Formula; Space group; System; Theory; Remark; net unpaired spin on all hafnium atoms combined [electrons]; net unpaired spin on all oxygen atoms combined [electrons]
monoclinic HfO2; P21/c; vacancy of Hf, charge +1, spin 1/2, about C1 symmetry; DD-PBE0 on HSE06 geometries; "a lower, rearranged state exists; the state is in doubt"; -0.03; 1.02